First-principles data

With DFT (PBEsol), we obtain for Ni4Sc5Mg (P4/mmm, tetragonal) a formation energy of -0.4 eV per atom.
With DFT (r2SCAN), we obtain for BaLi2GeO4 (I-42m, tetragonal) a formation energy of -2.4 eV per atom.